Formula	Case	Theory	Remark	Result
α-cristobalite SiO2(101) slab with 4.9 single Si–OH groups per square nanometer of surface	reaction Ga-O-H* + SiH(NMe2)3 → Ga-O-SiH(NMe2)2* + HNMe2 (next cycle's ligand exchange; following O-H* + GaMe3 → O-GaMe2* + CH4 and then O-GaMe2* + H2O → O-GaMe(OH)* + CH4 and then O-GaMe(OH)* + H2O → O-Ga(OH)2* + CH4; the grafted Ga is bonded to one O and one OH of the surface), slab area 1.63 nm² per cell	rev-vdW-DF2//r2SCAN+rVV10	r2SCAN+rVV10 missed its lab check on barriers; a barrierless path may exist; a higher saddle may lie on the way; a lower path may exist; the by-product is still bonded; the starting surface has a lower form	reverse activation energy relative to the adsorbed products 0.50 eV
β-Si3N4(0001) surface with 6.0 NH2/nm² and 6.0 NH/nm²	reaction Al-N-H* + SiH2I2 → Al-N-SiH2I* + HI (next cycle's ligand exchange; following N-H* + AlMe3 → N-AlMe2* + CH4 and then N-AlMe2* + NH3 → N-AlMe(NH2)* + CH4 and then N-AlMe(NH2)* + NH3 → N-Al(NH2)2* + CH4; the grafted Al is bonded to one N and two NH2 of the surface), slab area 1.50 nm² per cell	r2SCAN+rVV10	this method missed its lab check on barriers; a barrierless path may exist; a higher saddle may lie on the way; the saddle covers only a later part of the step; the saddle covers only part of the step	reverse activation energy relative to the adsorbed products 0.54 eV
H-covered Si(111)	reaction Si3H8(g) + H* → SiH3* + Si2H6(g) (exchange with a surface group; the molecule's Si atom gives one of its own H atoms to the leaving group, and takes the surface's) at a surface Si atom, 1.15 nm² cell	RPBE//r2SCAN+rVV10	not checked against measurements; a higher saddle may lie on the way	back-reaction barrier (largest minimum-to-saddle climb) 1.94 eV
amorphous HfO2 surface bearing 6.7 OH groups per nm²	reaction O-H* + TaCl5 → O-TaCl4* + HCl (first ligand exchange), periodic surface cell, 1.19 nm²	r2SCAN+rVV10	this method missed its lab check on barriers; a higher saddle may lie on the way; one patch of a glass that a learned potential made; the saddle covers only a later part of the step; the saddle covers only part of the step; the saddle may be that of another motion	reverse activation energy from the adsorbed products 0.84 eV
SiO2/Si(001) (model 2)	Si dangling bond (backed by three Si, a centre of the Pb family) near the interface, 1.1 Å into the Si from interface 1, total charge +1, reaction: Si-H → bare Si + H in a nearby bond	HISS	one path at one site in one model; the same calculation in HSE06 missed its lab check	reverse barrier 0.85 eV
amorphous Si2N2O terminated with 1.7 NH2, 3.4 OH and 3.4 NH groups per nm²	etch step (*NH)(*O)SiF2 + HF(g) + HF(g) → (*NH)SiF3 + *OH + HF(g) (HF breaking the Si-O back bond, with a second HF as the proton's relay; once the site has reacted with 1 HF), reacting Si with initial Si–F 1.58, 1.60 Å, Si–O 1.62 Å and Si–N 1.68 Å, 1.62 Å bond cleaved, 1.18 nm² supercell	r2SCAN+rVV10	this method missed its lab check on barriers; a higher saddle may lie on the way; its edge-sharing tetrahedra may be unusually reactive; one patch of a glass that a learned potential made; one site of one small amorphous model; the saddle covers only a later part of the step; the saddle covers only part of the step; the surface is metastable, as it has a lower form	reverse activation energy relative to the adsorbed products 1.35 eV
ordinary near-interface N atom in the Si4O5N2/Si(001) system	0.1 Å into the amorphous Si4O5N2 from interface 2, total charge +1, reaction: H in a bond of the channel → H on the interface's N	HISS	one path at one site in one model; not checked against measurements	reverse barrier 2.18 eV
Ge dangling bond back-bonded to two Ge and one O near the GeO2/Ge(001) interface	0.9 Å into the Ge from interface 1, total charge 0, reaction: Ge• + HF → Ge-F + H	LC-ωPBE	one path at one site in one model; a route with other bond changes is lower; the path isn't fully converged; the climb out of an intermediate well exceeds this barrier; more than one step, with one saddle converged; the path dips below its end; not checked against measurements	reverse barrier 0.31 eV
Si dangling bond backed by two Si and one Ge near the interface of the HfO2/SiO2 stack on Si0.5Ge0.5(001) strained to Si	0.5 Å into the Si0.5Ge0.5 from interface 1, the upper (001) face of Si0.5Ge0.5 against SiO2, total charge +1, reaction: Si-H → bare Si + H in a nearby bond	HSE06 hybrid DFT	one path at one site in one model; the products have a lower arrangement; a carrier stays in the bands, so the reacting atoms have another charge; this method missed its lab check	reverse barrier 0.64 eV; energy change of the reaction (products minus reactants) 1.90 eV
monoclinic ZrO2(-111), hydroxylated with 2.3 nm⁻² terminal OH, 2.3 nm⁻² bridging OH and 2.3 nm⁻² H2O	reaction O-H* + Hf(NEtMe)4 → O-Hf(NEtMe)3* + HNEtMe (first ligand exchange), periodic surface cell, 1.33 nm²	rev-vdW-DF2//r2SCAN+rVV10	r2SCAN+rVV10 missed its lab check on barriers; a higher saddle may lie on the way; the saddle covers only a later part of the step; the saddle covers only part of the step	reverse activation energy from the adsorbed products 0.59 eV
bare anatase TiO2(001)	etch step CF4(g) → CF3 (on 1 O and 1 Ti) + F (on 1 Ti), with the surface's Ti-O parted (CF4 breaking its C-F bond), 1.28 nm² cell	rev-vdW-DF2//r2SCAN+rVV10	not checked against measurements; a higher saddle may lie on the way; the saddle covers only a later part of the step; the saddle covers only part of the step; the surface is metastable, as it has a lower form	reverse barrier 3.77 eV
regular Si-O bond near the interface of HfSiO4 on Si(001)	0.1 Å into the Si from interface 1, the upper (001) face of Si against HfSiO4, total charge 0, reaction: Si-O + HF → Si-F + H-O	r2SCAN+rVV10	one path at one site in one model; the end is hardly a minimum; not checked against measurements	reverse barrier 0.00 eV; energy change of the reaction (products minus reactants) 1.62 eV